[rev-vdW-DF2] Al(CH3)Cl2 adsorbed on Al-terminated D023-ZrAl3(110): minimum adsorbate–surface Al–Zr distance = 2.93 Å, minimum Al-Al bond length between adsorbate and surface = 2.95 Å, minimum adsorbate–surface Cl–Al distance = 2.33 Å, intramolecular Al–C bond length of the adsorbed species = 1.97 Å, intramolecular C–H bond length of the adsorbed species = 1.10 Å, longest intra-adsorbate Al-Cl bond length = 2.43 Å